With r2SCAN molecular dynamics, we obtain for one impact of a neutral 50 eV Ar atom on bare (111) face of Cu (normally incident on a substrate at 0 K, aimed 0.1 Å off the center of the widest hollow among the outermost atoms, along a line 1.36 and 1.47 Å from two top-layer copper atoms, depths from the outermost substrate atom, negative on the vacuum side) (remark: one trajectory, not a mean) a distance from the projectile to its nearest atom (at 22.7 fs) of 1.53 Å, a distance from the projectile to its nearest atom (at 29.2 fs) of 1.64 Å, a distance from the projectile to its nearest atom (at 90.4 fs) of 2.66 Å, a distance from the projectile to its nearest atom (at 213.7 fs) of 2.45 Å, a distance from the projectile to its nearest atom (at 301.7 fs) of 3.19 Å and a distance from the projectile to its nearest atom (at 353 fs) of 4.46 Å.
Calculations on one impact of a neutral 35 eV Ar atom on Si(100)-(2×1), with one Cl on each dimer atom (incident along the normal, on a line that passes 1.91 Å from Si 1.2 Å below the top and 0.14 Å from Si 2.5 Å below the top, slab at 0 K, depths below the host's highest atom, negative above it) with r2SCAN molecular dynamics (remark: one trajectory, not a mean) yield a distance from the projectile to its nearest atom (at 548.7 fs) of 2.74 Å.
Calculations on one impact of a neutral 14.3 eV Xe atom on bare Pt(111) (incident at 45° from the normal, on a line that passes 1.69 Å from Pt at the top and 0.41 Å from Pt at the top, slab at 0 K, depths below the host's highest atom, negative above it) with r2SCAN molecular dynamics (remark: one trajectory, not a mean) yield a distance from the projectile to its nearest atom (at 1.3 fs) of 4.45 Å, a distance from the projectile to its nearest atom (at 16.5 fs) of 4.05 Å, a distance from the projectile to its nearest atom (at 30.6 fs) of 3.47 Å, a distance from the projectile to its nearest atom (at 44.8 fs) of 2.91 Å, a distance from the projectile to its nearest atom (at 59 fs) of 2.42 Å and a distance from the projectile to its nearest atom (at 74.2 fs) of 2.10 Å.
Calculations on one impact of a neutral 15 eV He atom on bare (100) face of W (θ = 0° from the surface normal, impact parameter b = 1.45 Å (W, top layer) and 1.35 Å (W, depth 1.5 Å), T_slab = 0 K, depth = 0 at the topmost host atom, negative above) with r2SCAN molecular dynamics (remark: one trajectory, not a mean) yield a distance from the projectile to its nearest atom (at 243.2 fs) of 1.65 Å.
With r2SCAN molecular dynamics, we obtain for one impact of a neutral 25 eV Ar atom on chlorinated monoclinic HfO2(-111), with 2.3 terminal Cl and 6.9 bridging Cl per nm² (incidence along the surface normal, impact parameter 0.48 Å with respect to Cl at height 1.1 Å and 1.72 Å with respect to Hf at depth 0.6 Å, surface temperature 0 K, depth counted downward from the top host atom) (remark: one trajectory, not a mean) a distance from the projectile to its nearest atom (at 1.2 fs) of 3.69 Å, a distance from the projectile to its nearest atom (at 7.1 fs) of 3.05 Å, a distance from the projectile to its nearest atom (at 13 fs) of 2.42 Å, a distance from the projectile to its nearest atom (at 19.3 fs) of 1.85 Å, a distance from the projectile to its nearest atom (at 23.9 fs) of 1.65 Å and a distance from the projectile to its nearest atom (at 29.7 fs) of 1.83 Å.
With r2SCAN molecular dynamics, we obtain for one impact of a neutral 5 eV Ar atom on (0001) facet of a graphite crystal (incident axis tilted 45° from the surface normal, two top-layer C atoms 2.00 and 1.01 Å off axis, slab T = 0 K, depth from the top host atom (+ below, − above)) (remark: one trajectory, not a mean) a distance from the projectile to its nearest atom (at 80.6 fs) of 2.86 Å, a distance from the projectile to its nearest atom (at 98.8 fs) of 3.17 Å, a distance from the projectile to its nearest atom (at 117 fs) of 3.43 Å, a distance from the projectile to its nearest atom (at 135.2 fs) of 3.58 Å and a distance from the projectile to its nearest atom (at 153.3 fs) of 3.70 Å.
Calculations on one impact of a neutral 35 eV Ar atom on amorphous SiO2 with 1.4 free OH per nm² (incident along the normal, aimed at a point 0.1 Å from the highest Si atom, on a line that passes 1.28 Å from O at the top and 1.96 Å from H 0.1 Å above the top, slab at 0 K, depths below the host's highest atom, negative above it) with r2SCAN molecular dynamics (remark: one trajectory, not a mean; a learned potential made the glass) yield a distance from the projectile to its nearest atom (at 39.8 fs) of 2.11 Å, a distance from the projectile to its nearest atom (at 56.2 fs) of 2.73 Å, a distance from the projectile to its nearest atom (at 71 fs) of 3.47 Å and a distance from the projectile to its nearest atom (at 86 fs) of 3.65 Å.
With r2SCAN molecular dynamics, we obtain for one impact of a neutral 5 eV H atom on bare (110) face of Mo (θ = 0° from the surface normal, impact parameter b = 0.87 Å (Mo, top layer) and 0.84 Å (Mo, depth 2.1 Å), T_slab = 0 K, depth = 0 at the topmost host atom, negative above) (remark: one trajectory, not a mean; leaves out the loss to the electrons, which may be larger) a distance from the projectile to its nearest atom (at 9.5 fs) of 1.43 Å, a distance from the projectile to its nearest atom (at 11.5 fs) of 1.27 Å, a distance from the projectile to its nearest atom (at 17.2 fs) of 1.39 Å, a distance from the projectile to its nearest atom (at 22.3 fs) of 2.15 Å, a distance from the projectile to its nearest atom (at 28 fs) of 3.14 Å and a distance from the projectile to its nearest atom (at 34.1 fs) of 3.61 Å.